ordered BaPt3Ge0.5Si0.5 (C2/m) by r2SCAN meta-GGA → ΔE_f -0.82 eV/atom
Pd3Ge (Cmcm) by r2SCAN meta-GGA → imaginary part of the interband dielectric function at 3 eV 9.2, imaginary part of the interband dielectric function at 5 eV 6.0
CsTl2NpCl6 (P21/c) by r²SCAN+U → mean Bader charge on cesium atoms 0.89 e, mean Bader charge on thallium atoms 0.76 e, mean Bader charge on neptunium atoms 2.11 e, mean Bader charge on chlorine atoms -0.75 e
C6H13Cl2CoN5O4 (P-1) by r²SCAN+rVV10 → theoretical band gap E_g 1.23 eV
AgTcH2Cl8 (P-1) by r²SCAN+rVV10 → volume per atom 22.2 Å³/atom
C12H28O4P2PtS4 (P-1) by r²SCAN+rVV10 → hole effective mass along a 4.5 m_0
SrGa2Bi2 (P2/m) by r²SCAN+rVV10 → volume per atom 31.0 Å³/atom
La2CuMnSe5 (Cmc21) by r2SCAN meta-GGA → magnetic moment per atom 0.45 Bohr magnetons per atom
ordered Hg0.5Zn0.5S (Pmc21) by r2SCAN meta-GGA → electric field gradient V_zz at Zn 1.07 ×10²¹ V/m², η of the EFG at Zn 0.44, size of the Zn NMR quadrupolar coupling C_Q 3.17 MHz, highest ν_NQR(Zn) 0.919 MHz
K6CoS4 (P63mc) by r²SCAN+rVV10 → potassium 3p occupation number per atom 6.0, occupied K 3p band center relative to the valence band maximum -14.05 eV, cobalt 3d occupation number per atom 7.5, occupied Co 3d band center relative to the valence band maximum -2.14 eV, sulfur 3p occupation number per atom 5.3, occupied S 3p band center relative to the valence band maximum -1.75 eV
GaGeV8S16 (P-4m2) by r²SCAN shifted to the HSE06 gap → refractive index n (λ → ∞) 3.36, optical permittivity ε_opt 11.3, refractive index n (λ = 589 nm) 3.33, optical anisotropy Δn in the long-wavelength limit 0.098, birefringence Δn at 589 nm 0.520, photon energy at which the direct absorption coefficient reaches 1 μm⁻¹ 1.25 eV
Zr2AgSn (P4/mmm) by r2SCAN meta-GGA → Zr 4d PDOS at E_F (states/eV/Zr atom) 1.34, Ag 4d PDOS at E_F (states/eV/Ag atom) 0.080, Sn 5s PDOS at E_F (states/eV/Sn atom) 0.008, Sn 5p PDOS at E_F (states/eV/Sn atom) 0.31
V2SiO4 (Pnma) by r²SCAN+U → T_CW -357 K
K2PtS2 (Immm) by r2SCAN meta-GGA → average Bader volume per K atom 20.5 Å3, average Bader volume per Pt atom 24.1 Å3, average Bader volume per S atom 27.8 Å3
Mg4IrPtSn2 (P-6m2) by r2SCAN meta-GGA → mean imaginary part of the interband dielectric function from 800 to 2500 nm 18
Co2SiO4 (Fd-3m) by r²SCAN+U shifted to the HSE06 gap → photon energy at which the direct absorption coefficient reaches 10 μm⁻¹ 5.43 eV, α_direct at λ = 589 nm 0.00 per μm, ideal solar cell efficiency η (thickness L = 0.5 μm, direct absorption) 0.1 %